crystal  system  functional  remark  mean length of the C-Mo bonds to the surface [Å]  mean Bader charge of a molecule's largest adsorbed fragment [e]  change in the cell's dipole moment from the uninhibited surface (positive if its positive end points outward) [e Å]
clean Mo(110) surface  inhibitor layer of benzenethiol (bound by PhSH → C6H5* + S* + ½ H2), inhibitor coverage 0.7 nm⁻² (molecules), 1.54 nm² cell  r²SCAN+rVV10  the first product reacted further; this form may be reached only by further steps  2.32  -1.49  0.38